DFT results

We ran optB88-vdW//rev-vdW-DF2 on the reaction 3 Ir(CH2CHCH2)3(g) + 10 SiH2I2(g) → Ir3Si5(s) + 5 SiI4(g) + 9 CH3CHCH2(g) + 11/2 H2(g) (remark: this method missed its lab check, putting depositions too far uphill) and found that its ZPE-uncorrected reaction energy (electronic energies only) is -12.06 eV, its ΔG at 200 °C with each gas at 1 bar is -15.79 eV, its ΔG at 300 °C with each gas at 1 bar is -16.64 eV and its ΔG at 400 °C with each gas at 1 bar is -17.48 eV. When the reaction Ta(CH3O)5(g) + 2 SiH3CH3(g) → TaSi2(s) + 5 CO(g) + 19/2 H2(g) + 2 CH4(g) is calculated with RPBE//rev-vdW-DF2 (remark: this method missed its lab check, putting depositions too far uphill), the ZPE-uncorrected reaction energy (electronic energies only) is 8.34 eV, the ΔG at 200 °C with each gas at 1 bar is -1.51 eV, the ΔG at 300 °C with each gas at 1 bar is -3.18 eV and the ΔG at 400 °C with each gas at 1 bar is -4.86 eV. We ran RPBE//rev-vdW-DF2 on the reaction Rh(cod)Cp(g) + 13 NH3(g) → Rh(s) + 13 HCN(g) + 43/2 H2(g) (cod: 1,5-cyclooctadiene) (remark: this method missed its lab check, putting depositions too far uphill) and found that its ZPE-uncorrected reaction energy (electronic energies only) is 25.77 eV, its ΔG at 200 °C with each gas at 1 bar is 7.43 eV, its ΔG at 300 °C with each gas at 1 bar is 4.64 eV and its ΔG at 400 °C with each gas at 1 bar is 1.80 eV. We ran rev-vdW-DF2 on the reaction Co(CO)3(NO)(g) + 2/3 Si3H8(g) → CoSi2(s) + 3 CO(g) + 8/3 H2(g) + NO(g) (remark: this method missed its lab check, putting depositions too far uphill) and found that its ZPE-uncorrected reaction energy (electronic energies only) is 1.96 eV, its ΔG at 200 °C with each gas at 1 bar is -1.18 eV, its ΔG at 300 °C with each gas at 1 bar is -1.77 eV and its ΔG at 400 °C with each gas at 1 bar is -2.36 eV. We ran RPBE//rev-vdW-DF2 on the reaction Ru(EtCp)2(g) + 28 H2O(g) → Ru(s) + 14 CO2(g) + 37 H2(g) (remark: this method missed its lab check, putting depositions too far uphill) and found that its ZPE-uncorrected reaction energy (electronic energies only) is 12.27 eV, its ΔG at 200 °C with each gas at 1 bar is -5.51 eV, its ΔG at 300 °C with each gas at 1 bar is -7.85 eV and its ΔG at 400 °C with each gas at 1 bar is -10.30 eV. We ran optB88-vdW//rev-vdW-DF2 on the growth of solid Pt2Si from vapor-phase reactants (2 PtCl2(CO)2 + 8 SiHCl3 → Pt2Si + 7 SiCl4↑ + 4 CO↑ + 4 H2↑) (remark: this method missed its lab check, putting depositions too far uphill) and found that its ZPE-uncorrected reaction energy (electronic energies only) is -2.62 eV, its ΔG at 200 °C with each gas at 1 bar is -5.26 eV, its ΔG at 300 °C with each gas at 1 bar is -5.73 eV and its ΔG at 400 °C with each gas at 1 bar is -6.20 eV. When the reaction Ti(N(CH3)2)2Cl2(g) + 3/2 [AlI3]2(g) + 7/2 H2(g) → TiAl(s) + 2 AlCl(g) + 2 CH3NCH2(g) + 9 HI(g) is calculated with RPBE//rev-vdW-DF2 (remark: this method missed its lab check, putting depositions too far uphill), the ZPE-uncorrected reaction energy (electronic energies only) is 14.46 eV, the ΔG at 200 °C with each gas at 1 bar is 8.77 eV, the ΔG at 300 °C with each gas at 1 bar is 7.75 eV and the ΔG at 400 °C with each gas at 1 bar is 6.73 eV. We ran RPBE//rev-vdW-DF2 on the reaction Ti(CH3CH(CH3)O)4(g) + 2 SiH2I2(g) → TiSi2(s) + 4 CH3C(CH3)O(g) + 2 H2(g) + 4 HI(g) (remark: this method missed its lab check, putting depositions too far uphill) and found that its ZPE-uncorrected reaction energy (electronic energies only) is 6.84 eV, its ΔG at 200 °C with each gas at 1 bar is 1.16 eV, its ΔG at 300 °C with each gas at 1 bar is 0.15 eV and its ΔG at 400 °C with each gas at 1 bar is -0.85 eV. When the reaction RhF6(g) + 4 [Al(CH3)2Cl]2(g) + 9/2 H2(g) → RhAl(s) + 4 Al(CH3)Cl2(g) + 3 Al(CH3)F2(g) + 9 CH4(g) is calculated with RPBE//rev-vdW-DF2 (remark: this method missed its lab check, putting depositions too far uphill), the ZPE-uncorrected reaction energy (electronic energies only) is -19.07 eV, the ΔG at 200 °C with each gas at 1 bar is -23.11 eV, the ΔG at 300 °C with each gas at 1 bar is -24.03 eV and the ΔG at 400 °C with each gas at 1 bar is -24.92 eV. When the reaction 2 Ru(chd)(CO)3(g) + 6 SiH3Cl(g) → Ru2Si3(s) + 2 chd(g) + 3 SiCl2(g) + 6 CO(g) + 9 H2(g) (chd: 1,3-cyclohexadiene) is calculated with r2SCAN+rVV10//rev-vdW-DF2 (remark: this method missed its lab check, putting depositions too far uphill), the ZPE-uncorrected reaction energy (electronic energies only) is 7.36 eV, the ΔG at 200 °C with each gas at 1 bar is -0.89 eV, the ΔG at 300 °C with each gas at 1 bar is -2.43 eV and the ΔG at 400 °C with each gas at 1 bar is -3.97 eV. When the reaction MoOF4(g) + 1/2 (CH3)2NNH2(g) → Mo(s) + CO(g) + 1/2 N2(g) + 4 HF(g) is calculated with RPBE//rev-vdW-DF2 (remark: this method missed its lab check, putting depositions too far uphill), the ZPE-uncorrected reaction energy (electronic energies only) is 2.83 eV, the ΔG at 200 °C with each gas at 1 bar is -0.09 eV, the ΔG at 300 °C with each gas at 1 bar is -0.65 eV and the ΔG at 400 °C with each gas at 1 bar is -1.21 eV. When the reaction IrCp(CO)2(g) + 15/2 H2(g) → Ir(s) + 2 CO(g) + 5 CH4(g) is calculated with r2SCAN+rVV10//rev-vdW-DF2 (remark: this method missed its lab check, putting depositions too far uphill), the ZPE-uncorrected reaction energy (electronic energies only) is -5.48 eV, the ΔG at 200 °C with each gas at 1 bar is -3.96 eV, the ΔG at 300 °C with each gas at 1 bar is -3.86 eV and the ΔG at 400 °C with each gas at 1 bar is -3.73 eV. We ran RPBE//rev-vdW-DF2 on the reaction MoH2Cp2(g) + 2 SiHCl3(g) + 2 H2(g) → MoSi2(s) + 2 CpH(g) + 6 HCl(g) (remark: this method missed its lab check, putting depositions too far uphill) and found that its ZPE-uncorrected reaction energy (electronic energies only) is 2.76 eV, its ΔG at 200 °C with each gas at 1 bar is 0.69 eV, its ΔG at 300 °C with each gas at 1 bar is 0.24 eV and its ΔG at 400 °C with each gas at 1 bar is -0.19 eV. We ran rev-vdW-DF2 on the reaction 6 Al(CH3CH(CH2)CH3)3(g) + Ru(CO)4(g) → RuAl6(s) + 9 CH3CH(CH3)CH3(g) + 9 CH3C(CH2)CH3(g) + 4 CO(g) (remark: this method missed its lab check, putting depositions too far uphill) and found that its ZPE-uncorrected reaction energy (electronic energies only) is -0.38 eV, its ΔG at 200 °C with each gas at 1 bar is -11.54 eV, its ΔG at 300 °C with each gas at 1 bar is -13.72 eV and its ΔG at 400 °C with each gas at 1 bar is -15.86 eV. We ran rev-vdW-DF2 on the reaction 5 Al(CH3CH(CH2)CH3)3(g) + ScCp2Cl(g) → Al3Sc(s) + AlCp(g) + AlCl(g) + CpH(g) + 15 CH3C(CH2)CH3(g) + 7 H2(g) (remark: this method missed its lab check, putting depositions too far uphill) and found that its ZPE-uncorrected reaction energy (electronic energies only) is 13.93 eV, its ΔG at 200 °C with each gas at 1 bar is -1.67 eV, its ΔG at 300 °C with each gas at 1 bar is -4.45 eV and its ΔG at 400 °C with each gas at 1 bar is -7.24 eV. We ran optB88-vdW//rev-vdW-DF2 on the reaction 3 Al(CH3CH(CH2)CH3)3(g) + Cu(P(CH3)3)(acac)(g) → CuAl2(s) + Al(CH3CH(CH2)CH3)2(acac)(g) + 7 CH3C(CH2)CH3(g) + P(CH3)3(g) + 7/2 H2(g) (acac: acetylacetonate) (remark: this method missed its lab check, putting depositions too far uphill) and found that its ZPE-uncorrected reaction energy (electronic energies only) is 2.29 eV, its ΔG at 200 °C with each gas at 1 bar is -4.51 eV, its ΔG at 300 °C with each gas at 1 bar is -5.71 eV and its ΔG at 400 °C with each gas at 1 bar is -6.91 eV.